Relaxed structures from a DFT study of these cases:
- F on N's site with added H near the interface of Al2O3 on GaN(0001)
- F on N's site near the interface of Al2O3 on GaN(0001)

They can include metastable forms and reference structures, such as a clean host or a free molecule. Learned potentials proposed many of the starting structures, and made any amorphous part.

A periodic cell (Al52FGa75H5N74O79, charge +3), relaxed in r2SCAN:
286
Lattice="11.4785 0 0 -0.4415 11.47 0 -0.3313 -0.3754 23.6772" pbc="T T T"
N 7.846 5.498 0.038
N 0.789 10.087 0.035
N 8.727 2.457 0.107
N 2.518 4.005 0.077
N 10.942 4.787 0.129
N 6.529 0.17 0.224
N 0.328 1.685 0.181
N 4.742 6.264 0.165
N 6.955 8.553 0.151
N 3.898 9.364 0.182
N 1.675 7.061 0.259
N 10.033 7.836 0.292
N 9.147 10.889 0.281
Ga 5.152 1.481 0.65
Ga 7.341 3.738 0.647
Ga 2.153 2.188 0.664
Ga 10.463 3.002 0.735
Ga 4.31 4.467 0.722
Ga 2.539 10.623 0.724
Ga 8.288 0.727 0.826
Ga 1.218 5.241 0.777
Ga 9.557 6.011 0.774
Ga 6.546 6.752 0.755
Ga 3.481 7.576 0.791
Ga 0.329 8.362 0.81
Ga 5.661 9.827 0.807
Ga 10.958 11.332 0.774
Ga 8.672 9.087 0.87
N 5.178 1.44 2.66
N 2.106 2.189 2.657
N 10.489 2.961 2.714
N 7.384 3.733 2.669
N 4.308 4.49 2.705
N 9.592 6.025 2.741
N 6.52 6.789 2.729
N 3.439 7.566 2.744
N 2.533 10.617 2.705
N 10.946 11.371 2.731
N 8.277 0.683 2.766
N 1.222 5.264 2.766
N 0.34 8.338 2.76
N 8.715 9.091 2.804
N 5.642 9.854 2.756
Ga 6.497 0.18 3.341
Ga 3.431 0.925 3.316
Ga 0.352 1.685 3.314
Ga 8.698 2.475 3.313
Ga 5.634 3.209 3.305
Ga 2.565 3.949 3.286
Ga 10.901 4.75 3.295
Ga 7.823 5.502 3.334
Ga 4.758 6.274 3.331
Ga 1.676 7.081 3.324
Ga 3.868 9.361 3.347
Ga 10.046 7.809 3.365
Ga 6.949 8.57 3.383
Ga 0.79 10.117 3.382
Ga 9.172 10.881 3.371
N 6.509 0.175 5.306
N 3.418 0.928 5.298
N 0.339 1.688 5.306
N 8.702 2.457 5.303
N 5.632 3.221 5.289
N 2.546 3.958 5.308
N 10.914 4.744 5.318
N 7.843 5.516 5.306
N 4.75 6.285 5.305
N 1.662 7.059 5.327
N 10.058 7.803 5.336
N 6.963 8.584 5.339
N 3.861 9.349 5.316
N 0.777 10.102 5.344
N 9.184 10.877 5.337
Ga 1.224 5.26 5.586
Ga 10.457 2.938 5.804
Ga 8.276 0.658 5.922
Ga 5.184 1.439 5.926
Ga 2.102 2.172 5.944
Ga 7.39 3.744 5.912
Ga 4.321 4.501 5.898
Ga 9.591 6.036 5.939
Ga 6.523 6.8 5.928
Ga 3.441 7.567 5.927
Ga 5.631 9.863 5.933
Ga 11.382 -0.094 5.976
Ga 0.327 8.326 5.966
Ga 8.736 9.089 5.956
Ga 2.542 10.618 5.955
H 0.18 3.285 7.524
N -0.076 -0.107 7.949
N 8.312 0.66 7.89
N 5.183 1.45 7.885
N 2.083 2.19 7.937
N 10.733 3.035 7.899
N 7.444 3.75 7.881
N 4.319 4.514 7.858
N 9.588 6.047 7.909
N 6.525 6.819 7.883
N 3.428 7.564 7.89
N 0.337 8.298 7.934
N 8.765 9.089 7.917
N 5.64 9.878 7.889
N 2.531 10.615 7.916
F 1.215 5.267 8.054
Ga 6.509 0.183 8.548
Ga 5.66 3.223 8.497
Ga 4.772 6.306 8.506
Ga 6.979 8.619 8.52
Ga 3.889 9.378 8.54
Ga 3.452 0.89 8.587
Ga 8.602 2.392 8.565
Ga 2.763 3.804 8.645
Ga 7.797 5.557 8.57
Ga 10.052 7.814 8.614
Ga 0.791 10.087 8.626
Ga 9.196 10.859 8.591
Ga 0.406 1.554 8.746
Ga 1.735 7.275 8.672
Ga 10.62 4.767 8.764
N 8.782 2.469 10.445
N 5.651 3.258 10.412
N 4.79 6.32 10.418
N 6.993 8.67 10.446
N 6.512 0.251 10.487
N 3.413 0.921 10.531
N 2.616 3.968 10.525
N 7.828 5.543 10.522
N 3.862 9.374 10.471
N 9.228 10.882 10.53
N 10.877 4.745 10.615
N 1.707 7.029 10.567
N 10.076 7.751 10.554
N 0.808 10.008 10.581
N 0.366 1.617 10.68
Ga 1.247 5.219 11.037
Ga 7.407 3.733 11.064
Ga 4.42 4.563 11.107
Ga 6.518 6.883 11.098
Ga 3.522 7.597 11.119
Ga 8.766 9.11 11.124
Ga 5.642 9.928 11.081
Ga 8.296 0.661 11.184
Ga 5.174 1.516 11.166
Ga 10.494 2.9 11.215
Ga 2.548 10.603 11.226
Ga 2.157 2.185 11.274
Ga 0.331 8.244 11.307
Ga 9.518 6.056 11.354
Ga -0.51 11.237 11.351
H 8.351 0.672 12.711
O 1.105 5.043 12.842
O 6.597 7.407 12.846
O 4.804 1.941 12.913
O 7.332 3.355 12.857
O 4.804 4.784 12.925
O 3.897 7.518 12.9
O 9.084 8.958 12.934
O 5.326 10.023 12.88
O 1.844 2.475 13.067
O 10.393 3.011 13.101
O -0.243 10.694 13.116
O 2.549 10.831 13.085
O 9.029 6.13 13.163
O 0.234 7.838 13.169
Al 8.145 7.684 13.713
Al 5.608 3.292 13.762
Al 0.504 3.618 13.838
Al 5.308 8.415 13.838
Al 8.705 2.906 13.93
Al 4.06 6.077 13.933
Al 0.86 6.385 13.98
Al 4.151 10.929 13.962
Al 10.568 9.196 14.127
Al 1.139 11.12 14.347
Al 2.835 2.393 14.567
O 8.665 1.317 14.748
O -0.266 5.216 14.836
O 2.462 6.182 14.756
O 6.969 8.644 14.867
O 5.548 0.502 15.009
O 4.139 3.576 14.991
Al 9.353 5.743 14.959
O 4.259 9.448 14.982
O 5.099 6.88 15.07
O 9.649 7.637 15.107
O 3.07 0.714 15.193
O 0.436 0.774 15.212
O 6.696 2.981 15.203
O 8.987 4.029 15.202
O 0.702 9.589 15.235
O 9.441 10.257 15.237
Al 10.158 0.512 15.398
O 1.371 3.142 15.374
Al 7.042 1.172 15.607
O 7.539 5.962 15.658
Al 7.959 9.66 15.971
Al 6.509 7.335 16.154
Al 7.458 4.237 16.297
Al 4.52 0.851 16.513
Al 2.458 6.518 16.501
O 7.253 11.112 16.581
Al 0.626 2.005 16.669
Al 4.33 3.965 16.729
Al -0.12 5.118 16.656
Al 4.088 9.186 16.677
O 10.323 1.509 16.837
O 0.75 6.611 16.797
O 2.626 8.23 16.846
Al 0.968 9.023 16.893
O 9.752 5.839 16.958
Al 9.608 7.62 17.056
O 7.962 8.28 17.095
O 6.155 1.471 17.21
O 3.795 2.366 17.264
O 5.911 4.532 17.352
O 3.202 5.208 17.409
O 5.334 8.071 17.362
O 10.747 8.916 17.443
O 0.062 3.614 17.524
O 3.991 10.775 17.474
O 8.497 3.845 17.778
Al 9.519 2.468 18.048
Al 7.128 0.387 18.101
O 1.52 1.412 18.139
O 1.543 9.838 18.465
Al 9.052 5.371 18.713
O 8.482 1.196 18.777
Al 3.265 2.312 18.954
O 9.681 7.215 19.006
Al 5.065 7.684 19.074
Al 10.274 9.339 19.12
Al 1.536 -0.03 19.201
Al 5.876 4.64 19.187
O 5.903 10.805 19.268
O -0.631 11.047 19.301
Al 0.305 3.484 19.395
O 2.132 3.681 19.384
Al 2.913 5.328 19.379
O 4.633 6.015 19.416
O 1.646 6.646 19.429
O 3.741 8.82 19.441
O 8.681 10.136 19.374
Al 4.093 10.659 19.377
O 10.552 2.218 19.495
O 10.691 4.967 19.475
O 3.388 0.602 19.608
Al 9.862 0.517 19.69
O 4.793 3.269 19.653
O 7.516 5.212 19.705
Al 1.934 8.449 19.651
Al -0.213 6.678 19.835
O 6.496 8.098 19.942
Al 7.11 9.693 19.87
O 0.098 8.512 20.085
O 1.575 -0.289 21.137
O 6.717 2.079 21.341
O 0.519 3.619 21.324
O 3.023 5.157 21.307
O 3.976 10.626 21.335
O 9.325 0.641 21.422
Al 5.224 2.936 21.523
O 5.789 4.765 21.531
O 2.028 8.636 21.475
O 3.4 2.289 21.56
O 8.946 3.861 21.585
Al 7.584 5.132 21.632
O 10.781 6.328 21.576
O 7.232 9.762 21.644
Al 3.158 0.458 21.662
O 8.011 6.917 21.731
O 4.826 7.641 21.746
Al 2.226 3.646 21.843
O 10.02 9.267 21.751
Al 0.468 9.587 21.756
Al 8.334 2.134 21.886
Al 10.592 4.525 21.904
Al 6.624 8.07 21.879
Al 4.469 5.898 21.971
Al 3.657 9.001 21.995
Al 9.615 7.534 22.138
Al 8.757 10.482 22.133
H -0.029 1.286 22.836
H 6.23 -0.237 22.879
H 1.338 6.709 22.915
N 3.085 0.507 23.648
N 5.253 2.861 23.65

A periodic cell (Al52FGa75H5N74O79, charge +1), relaxed in r2SCAN:
286
Lattice="11.4785 0 0 -0.4415 11.47 0 -0.3313 -0.3754 23.6772" pbc="T T T"
N 7.858 5.492 0.029
N 0.797 10.078 0.028
N 8.736 2.448 0.096
N 2.528 3.998 0.073
N 10.951 4.78 0.118
N 6.964 8.547 0.147
N 6.538 0.16 0.22
N 0.336 1.675 0.162
N 4.753 6.26 0.154
N 1.685 7.052 0.249
N 3.908 9.354 0.181
N 10.045 7.829 0.284
N 9.155 10.88 0.274
Ga 5.163 1.474 0.655
Ga 2.161 2.175 0.662
Ga 10.474 2.993 0.736
Ga 7.356 3.732 0.656
Ga 4.324 4.462 0.722
Ga 2.549 10.615 0.73
Ga 8.297 0.72 0.83
Ga 1.224 5.233 0.785
Ga 9.57 6.002 0.782
Ga 6.556 6.744 0.762
Ga 3.486 7.564 0.801
Ga 0.341 8.351 0.817
Ga 5.669 9.817 0.819
Ga 10.967 11.325 0.776
Ga 8.683 9.078 0.876
N 2.118 2.168 2.632
N 5.19 1.43 2.651
N 10.499 2.946 2.693
N 7.4 3.724 2.661
N 4.329 4.482 2.685
N 1.228 5.244 2.747
N 9.602 6.015 2.735
N 6.527 6.777 2.729
N 3.438 7.547 2.745
N 2.545 10.602 2.699
N 10.954 11.359 2.72
N 8.282 0.674 2.759
N 0.351 8.322 2.758
N 8.721 9.081 2.803
N 5.644 9.839 2.758
Ga 3.441 0.913 3.321
Ga 0.363 1.677 3.319
Ga 8.716 2.465 3.335
Ga 5.65 3.201 3.313
Ga 2.582 3.931 3.275
Ga 10.909 4.729 3.32
Ga 4.763 6.262 3.349
Ga 6.505 0.168 3.353
Ga 7.837 5.493 3.353
Ga 1.674 7.049 3.356
Ga 10.056 7.798 3.379
Ga 6.953 8.557 3.396
Ga 3.868 9.338 3.367
Ga 0.798 10.104 3.385
Ga 9.179 10.876 3.378
N 2.587 3.92 5.232
N 6.511 0.155 5.307
N 3.437 0.907 5.287
N 0.365 1.67 5.282
N 8.725 2.446 5.293
N 5.656 3.208 5.283
N 10.909 4.717 5.295
N 7.856 5.512 5.315
N 4.75 6.276 5.315
N 1.646 7.016 5.339
N 10.062 7.803 5.336
N 6.958 8.572 5.342
N 3.854 9.317 5.327
N 0.788 10.094 5.33
N 9.185 10.875 5.33
Ga 1.234 5.187 5.648
Ga 8.277 0.661 5.943
Ga 5.193 1.43 5.935
Ga 2.119 2.162 5.947
Ga 10.499 2.911 5.887
Ga 7.417 3.729 5.934
Ga 4.328 4.479 5.895
Ga 9.618 6.023 5.965
Ga 6.527 6.783 5.954
Ga 3.413 7.535 5.973
Ga 0.335 8.325 5.991
Ga 8.732 9.091 5.951
Ga 5.621 9.846 5.953
Ga 2.547 10.606 5.966
Ga 10.95 11.369 5.976
F 1.242 4.532 7.504
N 10.469 2.769 7.848
N -0.091 -0.084 7.935
N 8.263 0.656 7.899
N 5.187 1.447 7.888
N 2.132 2.105 7.925
N 7.432 3.751 7.891
N 4.316 4.497 7.853
N 9.606 6.087 7.922
N 6.522 6.802 7.903
N 3.343 7.521 7.933
N 0.311 8.423 7.934
N 8.711 9.14 7.904
N 5.599 9.858 7.903
N 2.541 10.602 7.918
H 10.612 3.73 8.128
Ga 8.683 2.418 8.542
Ga 5.669 3.225 8.497
Ga 4.743 6.296 8.508
Ga 6.95 8.613 8.52
Ga 6.499 0.176 8.553
Ga 3.464 0.868 8.59
Ga 0.379 1.633 8.638
Ga 2.727 3.779 8.589
Ga 7.857 5.536 8.574
Ga 10.021 7.928 8.575
Ga 3.842 9.328 8.554
Ga 0.789 10.139 8.623
Ga 9.179 10.907 8.577
Ga 1.576 7.138 8.712
Ga -0.289 5.569 8.874
N 5.642 3.271 10.421
N 4.786 6.342 10.426
N 6.498 0.267 10.501
N 3.412 0.94 10.542
N 8.751 2.474 10.467
N 2.604 3.995 10.492
N 7.829 5.553 10.532
N 10.086 7.781 10.543
N 6.996 8.681 10.45
N 3.871 9.401 10.489
N 9.222 10.907 10.524
N 0.351 1.665 10.618
N 10.899 4.805 10.639
N 0.806 10.06 10.587
N 1.742 7.117 10.71
Ga 10.483 2.966 11.131
Ga 7.404 3.738 11.057
Ga 4.406 4.58 11.086
Ga 1.284 5.276 11.075
Ga 6.522 6.888 11.086
Ga 3.53 7.633 11.147
Ga 8.772 9.135 11.11
Ga 5.647 9.944 11.075
Ga 8.287 0.69 11.182
Ga 5.16 1.536 11.175
Ga 2.128 2.213 11.223
Ga 2.548 10.627 11.224
Ga -0.071 -0.174 11.315
Ga 9.521 6.061 11.339
Ga 0.342 8.296 11.325
H 8.321 0.642 12.713
O 6.61 7.407 12.845
O 4.791 1.972 12.936
O 7.326 3.382 12.873
O 4.786 4.8 12.919
O 1.165 5.04 12.885
O 3.928 7.531 12.93
O 9.087 8.981 12.932
O 5.356 10.013 12.889
O 1.84 2.463 13.046
O 10.403 3.026 13.07
O -0.238 10.722 13.101
O 2.57 10.843 13.102
O 9.033 6.15 13.165
O 0.212 7.869 13.21
Al 8.157 7.697 13.695
Al 5.612 3.327 13.753
Al 0.512 3.606 13.806
Al 5.327 8.399 13.833
Al 8.736 2.918 13.889
Al 4.05 6.081 13.946
Al 0.857 6.398 13.977
Al 4.179 10.898 13.95
Al 10.576 9.221 14.104
Al 1.143 11.161 14.321
Al 2.852 2.419 14.532
O 8.658 1.344 14.749
O -0.282 5.24 14.833
O 2.452 6.227 14.782
Al 9.346 5.749 14.945
O 6.979 8.637 14.873
O 5.535 0.495 15.007
O 4.125 3.623 14.994
O 4.273 9.434 14.989
O 5.11 6.862 15.086
O 9.644 7.645 15.12
O 0.419 0.807 15.175
O 3.045 0.76 15.219
O 6.657 2.993 15.226
O 8.982 4.027 15.19
O 0.717 9.649 15.246
O 9.447 10.264 15.232
Al 10.148 0.521 15.377
O 1.37 3.16 15.362
Al 7.028 1.188 15.594
O 7.543 5.956 15.675
Al 7.969 9.658 15.966
Al 6.516 7.331 16.154
Al 7.463 4.232 16.297
Al 4.503 0.856 16.502
Al 2.435 6.515 16.528
Al 0.632 1.992 16.642
Al -0.141 5.083 16.641
O 7.254 11.113 16.564
Al 4.345 3.979 16.73
Al 4.082 9.175 16.678
O 10.33 1.464 16.846
O 0.75 6.532 16.882
O 2.598 8.238 16.859
Al 0.982 9.111 16.9
O 9.744 5.836 16.965
Al 9.625 7.622 17.041
O 7.975 8.288 17.104
O 6.148 1.46 17.208
O 3.809 2.382 17.272
O 5.923 4.535 17.372
O 3.227 5.224 17.425
O 5.335 8.069 17.364
O 10.771 8.917 17.443
O 0.015 3.575 17.513
O 3.981 10.773 17.465
O 8.507 3.832 17.776
Al 9.55 2.465 18.036
Al 7.138 0.384 18.086
O 1.517 1.405 18.123
O 1.56 9.866 18.481
Al 9.062 5.368 18.702
O 8.489 1.197 18.767
Al 3.288 2.324 18.96
O 9.7 7.229 19.008
Al 5.073 7.683 19.076
Al 10.273 9.318 19.125
Al 1.533 -0.013 19.211
Al 5.89 4.642 19.201
O 5.907 10.802 19.254
O -0.628 11.033 19.31
Al 0.31 3.476 19.387
O 2.134 3.682 19.36
Al 2.927 5.325 19.378
O 4.647 6.017 19.432
O 3.749 8.821 19.429
O 8.683 10.133 19.36
Al 4.093 10.662 19.364
O 10.561 2.207 19.503
O 10.706 4.966 19.458
O 1.673 6.648 19.452
O 3.395 0.611 19.605
Al 1.947 8.452 19.649
Al 9.862 0.509 19.68
O 4.801 3.274 19.663
O 7.534 5.214 19.705
Al -0.192 6.673 19.82
O 6.507 8.095 19.938
Al 7.113 9.692 19.863
O 0.118 8.51 20.081
O 1.581 -0.28 21.138
O 6.729 2.08 21.325
O 0.533 3.621 21.313
O 3.038 5.143 21.303
O 3.984 10.624 21.324
O 9.325 0.631 21.412
Al 5.237 2.934 21.538
O 5.805 4.766 21.522
O 2.043 8.648 21.47
O 3.405 2.287 21.554
O 8.959 3.856 21.576
Al 7.601 5.13 21.64
O 10.79 6.322 21.561
O 7.237 9.76 21.635
Al 3.169 0.457 21.666
O 8.023 6.918 21.725
O 4.834 7.643 21.737
O 10.025 9.263 21.733
Al 0.478 9.589 21.757
Al 8.342 2.13 21.883
Al 2.234 3.643 21.855
Al 10.605 4.52 21.905
Al 6.635 8.069 21.882
Al 4.481 5.897 21.966
Al 3.669 9.003 22.002
Al 9.629 7.527 22.134
Al 8.763 10.476 22.132
H -0.022 1.273 22.818
H 6.239 -0.251 22.876
H 1.349 6.701 22.905
N 3.099 0.497 23.638
N 5.266 2.854 23.635

A periodic cell (Al52FGa75H5N74O79, charge +1), relaxed in r2SCAN:
286
Lattice="11.4785 0 0 -0.4415 11.47 0 -0.3313 -0.3754 23.6772" pbc="T T T"
N 7.862 5.5 0.035
N 0.796 10.099 0.024
N 8.741 2.462 0.104
N 2.529 4.01 0.078
N 10.955 4.792 0.121
N 6.966 8.556 0.148
N 6.544 0.179 0.225
N 0.337 1.692 0.176
N 4.758 6.267 0.153
N 1.689 7.069 0.246
N 3.913 9.375 0.175
N 10.042 7.837 0.28
N 9.157 10.892 0.281
Ga 5.164 1.489 0.663
Ga 2.161 2.192 0.679
Ga 7.358 3.741 0.667
Ga 4.324 4.473 0.73
Ga 2.549 10.631 0.727
Ga 8.303 0.737 0.842
Ga 10.475 3.01 0.751
Ga 1.227 5.248 0.786
Ga 9.574 6.011 0.788
Ga 6.56 6.753 0.765
Ga 3.498 7.582 0.786
Ga 0.337 8.371 0.802
Ga 5.676 9.835 0.814
Ga 10.967 11.344 0.785
Ga 8.686 9.088 0.878
N 5.191 1.449 2.659
N 2.114 2.196 2.653
N 10.504 2.973 2.709
N 7.403 3.734 2.675
N 4.325 4.496 2.696
N 1.236 5.275 2.748
N 9.612 6.023 2.745
N 6.538 6.789 2.732
N 3.466 7.578 2.723
N 0.345 8.355 2.736
N 2.546 10.627 2.696
N 10.955 11.385 2.731
N 8.294 0.696 2.772
N 8.729 9.093 2.805
N 5.661 9.863 2.753
Ga 3.44 0.938 3.328
Ga 0.355 1.702 3.346
Ga 5.649 3.219 3.328
Ga 2.576 3.96 3.298
Ga 10.927 4.747 3.342
Ga 4.771 6.277 3.345
Ga 1.693 7.101 3.303
Ga 6.514 0.192 3.357
Ga 8.728 2.486 3.362
Ga 7.845 5.502 3.36
Ga 10.063 7.807 3.378
Ga 6.962 8.572 3.397
Ga 3.883 9.371 3.351
Ga 0.799 10.128 3.383
Ga 9.183 10.887 3.389
N 1.691 7.116 5.242
N 6.523 0.188 5.309
N 3.427 0.942 5.293
N 0.347 1.697 5.312
N 8.744 2.471 5.323
N 5.644 3.23 5.298
N 2.561 3.968 5.275
N 10.956 4.745 5.333
N 7.868 5.513 5.323
N 4.762 6.286 5.311
N 10.073 7.796 5.339
N 6.973 8.583 5.345
N 3.882 9.372 5.306
N 0.788 10.118 5.333
N 9.188 10.875 5.342
Ga 1.265 5.308 5.622
Ga 5.19 1.448 5.943
Ga 4.314 4.499 5.929
Ga 6.54 6.791 5.947
Ga 3.454 7.588 5.925
Ga 5.649 9.875 5.947
Ga 11.389 -0.083 5.983
Ga 8.292 0.676 5.954
Ga 2.102 2.195 5.956
Ga 10.507 2.953 5.981
Ga 7.41 3.734 5.953
Ga 9.63 6.016 5.977
Ga 0.35 8.335 5.953
Ga 8.752 9.084 5.97
Ga 2.552 10.633 5.959
F 1.669 5.7 7.489
N -0.084 -0.104 7.943
N 8.283 0.634 7.908
N 5.171 1.445 7.895
N 2.085 2.162 7.922
N 10.458 2.882 7.938
N 7.404 3.728 7.909
N 4.267 4.5 7.886
N 9.662 5.971 7.942
N 6.55 6.794 7.895
N 3.493 7.627 7.885
N 0.347 8.321 7.92
N 8.78 9.056 7.923
N 5.659 9.884 7.895
N 2.536 10.617 7.915
Ga 5.628 3.226 8.513
Ga 4.772 6.292 8.495
Ga 6.986 8.604 8.517
Ga 3.911 9.401 8.541
Ga 6.511 0.194 8.558
Ga 3.429 0.905 8.584
Ga 0.327 1.651 8.642
Ga 8.692 2.399 8.554
Ga 2.615 3.844 8.645
Ga 7.843 5.513 8.572
Ga 1.774 7.303 8.617
Ga 10.078 7.76 8.603
Ga 0.783 10.108 8.61
Ga 9.189 10.854 8.578
Ga 10.758 4.603 8.735
H 0.91 4.382 8.768
N 5.628 3.243 10.436
N 4.776 6.308 10.414
N 6.983 8.658 10.447
N 6.476 0.236 10.503
N 3.393 0.911 10.538
N 8.727 2.423 10.492
N 7.8 5.524 10.531
N 1.688 6.994 10.523
N 10.062 7.731 10.55
N 3.848 9.36 10.479
N 9.213 10.87 10.523
N 0.34 1.622 10.638
N 2.622 3.954 10.57
N 0.799 9.997 10.571
N 10.803 4.717 10.678
Ga 1.193 5.176 11.009
Ga 7.389 3.703 11.062
Ga 4.396 4.55 11.107
Ga 6.503 6.866 11.08
Ga 3.497 7.572 11.099
Ga 8.767 9.097 11.099
Ga 5.628 9.912 11.077
Ga 8.267 0.64 11.193
Ga 5.143 1.509 11.176
Ga 2.119 2.179 11.245
Ga 10.449 2.876 11.212
Ga 2.534 10.596 11.213
Ga 9.498 6.018 11.335
Ga 0.323 8.22 11.264
Ga -0.518 11.248 11.305
H 8.3 0.561 12.724
O 1.119 5.022 12.845
O 6.564 7.402 12.837
O 4.782 1.937 12.944
O 7.317 3.356 12.881
O 4.796 4.785 12.934
O 3.858 7.5 12.896
O 9.07 8.951 12.925
O 5.31 10.003 12.883
O 1.823 2.437 13.066
O 10.39 2.971 13.128
O -0.256 10.694 13.094
O 2.542 10.831 13.086
O 8.996 6.134 13.166
O 0.23 7.834 13.153
Al 8.117 7.681 13.68
Al 5.604 3.3 13.759
Al 0.505 3.59 13.816
Al 5.277 8.395 13.821
Al 8.711 2.903 13.921
Al 4.029 6.064 13.934
Al 0.846 6.371 13.95
Al 4.144 10.915 13.955
Al 10.558 9.19 14.088
Al 1.123 11.128 14.308
Al 2.842 2.392 14.543
O 8.65 1.323 14.759
O -0.289 5.226 14.828
O 2.43 6.19 14.774
Al 9.332 5.745 14.939
O 6.957 8.632 14.862
O 5.541 0.476 15.017
O 4.12 3.593 14.997
O 4.233 9.432 14.98
O 5.077 6.873 15.067
O 9.655 7.633 15.11
O 3.06 0.725 15.207
O 0.422 0.774 15.186
O 6.662 2.978 15.23
O 8.974 4.025 15.204
O 0.703 9.61 15.227
O 9.435 10.247 15.22
Al 10.145 0.502 15.375
O 1.364 3.141 15.375
Al 7.027 1.171 15.605
O 7.521 5.951 15.662
Al 7.955 9.648 15.956
Al 6.496 7.327 16.139
Al 7.455 4.228 16.303
Al 4.507 0.842 16.508
Al 2.419 6.497 16.52
Al 0.621 1.976 16.646
Al -0.161 5.071 16.639
O 7.252 11.1 16.575
Al 4.338 3.965 16.73
Al 4.065 9.166 16.671
O 10.323 1.449 16.844
O 0.739 6.511 16.894
O 2.585 8.221 16.854
Al 0.972 9.099 16.892
O 9.727 5.834 16.96
Al 9.619 7.62 17.034
O 7.966 8.276 17.088
O 6.146 1.45 17.216
O 3.805 2.367 17.273
O 5.915 4.528 17.369
O 3.224 5.215 17.42
O 5.323 8.063 17.356
O 10.763 8.915 17.44
O -0.014 3.561 17.513
O 3.978 10.76 17.468
O 8.5 3.828 17.782
Al 9.558 2.468 18.033
Al 7.143 0.381 18.094
O 1.511 1.401 18.123
O 1.554 9.862 18.472
Al 9.056 5.368 18.702
O 8.492 1.201 18.768
Al 3.286 2.322 18.962
O 9.695 7.228 19.005
Al 5.069 7.684 19.071
Al 10.268 9.317 19.122
Al 1.53 -0.017 19.209
Al 5.887 4.642 19.2
O 5.905 10.804 19.261
O -0.632 11.03 19.313
Al 0.306 3.477 19.39
O 2.129 3.682 19.353
Al 2.924 5.325 19.376
O 4.644 6.018 19.428
O 3.745 8.821 19.431
O 8.678 10.133 19.356
Al 4.092 10.663 19.365
O 10.563 2.204 19.507
O 10.703 4.967 19.454
O 1.671 6.649 19.455
O 3.393 0.611 19.603
Al 1.942 8.453 19.648
Al 9.861 0.51 19.683
O 4.799 3.275 19.663
O 7.529 5.217 19.704
Al -0.196 6.674 19.816
O 6.501 8.099 19.936
Al 7.111 9.694 19.867
O 0.113 8.511 20.078
O 1.58 -0.273 21.136
O 6.729 2.085 21.335
O 0.533 3.628 21.315
O 3.039 5.144 21.302
O 3.981 10.632 21.324
O 9.323 0.635 21.416
Al 5.237 2.939 21.542
O 5.804 4.769 21.523
O 2.038 8.656 21.469
O 3.404 2.293 21.554
O 8.96 3.862 21.579
Al 7.6 5.134 21.641
O 10.786 6.325 21.558
O 7.238 9.762 21.638
Al 3.166 0.465 21.668
O 8.019 6.921 21.723
O 4.831 7.648 21.738
O 10.023 9.268 21.735
Al 0.474 9.599 21.754
Al 8.344 2.136 21.89
Al 2.233 3.648 21.861
Al 10.605 4.526 21.91
Al 6.632 8.072 21.884
Al 4.481 5.9 21.965
Al 3.667 9.011 21.996
Al 9.625 7.532 22.131
Al 8.762 10.482 22.138
H -0.02 1.293 22.832
H 6.248 -0.224 22.881
H 1.352 6.714 22.902
N 3.098 0.515 23.644
N 5.267 2.867 23.643
